DFT results

Within r²SCAN's bands fitted to HSE06's (with spin-orbit coupling), AgZnGaS3 (silver zinc gallium sulfide) (space group Cm) is found to have an input bandgap (HSE06+SOC) of 1.93 eV.
PaVO5 (protactinium vanadium oxide) (space group Pma2) was studied in r²SCAN+U, where its ΔHf equals -3.15 eV atom⁻¹.